We ran r²SCAN on the recoil ejection of SiBr3 from the surface of p(2×2)-reconstructed Si(100) slab (initially adsorbate-free, tilted dimers) with Br added at a surface density of 10.2 nm⁻² (kick along the outward normal to the group SiBr3 as a whole, which has 1 Si-Si bond to the surface and whose Si lies 1.15 Å below the highest atom, 1.18 nm² cell at 0 K) (remark: this method missed its lab check on differences between elements' cohesive energies) and found that its single-point removal energy of neutral SiBr$_{3}$ with no geometry optimization is 2.31 eV.